Calculated properties

Q: What does r2SCAN+rVV10 give for tetragonal ordered Zr0.5Ti0.5NiGe [#115]?
A: The alloy formation enthalpy from the F-43m parent compounds TiNiGe and ZrNiGe is 21.24 meV atom⁻¹.